Calculated properties

[r²SCAN] CoNi₃Ga₄Ge₄ (No. 121), -3.6% uniaxial strain along [110] (remark: without LO-TO splitting): top optical phonon = 273 cm-1
[r2SCAN+rVV10] Mg3NCl2I (Pm): volume = 23.2 Å³/atom